Computed values

[HSE06-D3(BJ)//r2SCAN+rVV10] amorphous Si3N4 with 4.3×10¹⁴ cm⁻² NH2 and 4.3×10¹⁴ cm⁻² NH, reaction N-H* + MoCl5 → N-MoCl4* + HCl at a full inhibitor layer of butylamine (bound by BuNH2 → C4H11N*; 1.7 per nm²), less one molecule per cell,, 1.16 nm² cell (remark: not checked against measurements; its edge-sharing tetrahedra may be unusually reactive; its electronic state is in doubt; one patch of a glass that a learned potential made; the separated products may be too high; the slab has a lower form): reaction energy including product desorption, relative to the separated reactants = -0.83 eV
[ωB97M-V//r2SCAN+rVV10] β-ZrF4(100) carrying one extra ZrF4 formula unit, reaction ZrCl* + 3 F* → ZrF3Cl(g) at the added Zr atom (originally bonded to 6 F), 1.54 nm² cell (remark: not checked against measurements): E_des of the etch product = 1.97 eV